When diffusion of the interstitial O along the Σ5 (310)[001] symmetric tilt grain boundary in L12 Al3Sc is calculated with r2SCAN (remark: not checked against measurements), the segregation energy referenced to the identical defect in bulk Al<sub>3</sub>Sc (negative values favor segregation) is -0.93 eV.